DFT-LDA run on PdAu2Zn [I-4m2, #119] finished: mean density of states in a window of roughly ±0.2 eV centred on E_F = 0.252 states/eV per atom, ⟨v_F⟩ = 10.63 10⁵ m/s
HSE06 hybrid DFT run on MoAs [P4/nmm, #129] finished: mean density of states in a window of roughly ±0.2 eV centred on E_F = 0.392 states/eV per atom, ⟨v_F⟩ = 6.640 10⁵ m/s
WC run on CdAg2VS4 [I-4, #82] finished: mean density of states in a window of roughly ±0.2 eV centred on E_F = 0.358 states/eV per atom, spin polarization near E_F = 99.97 %, maximum spin magnetic moment on a single atom = 1.040 μB
r2SCAN meta-GGA run on SrCuSn [P63/mmc] finished: mean density of states in a window of roughly ±0.2 eV centred on E_F = 0.805 states/eV per atom, Voigt–Reuss–Hill shear modulus = 19.98 GPa, modulus of elasticity (Hill average) = 52.72 GPa, c11 = 87.13 GPa, c12 = 59.20 GPa, c13 = 26.61 GPa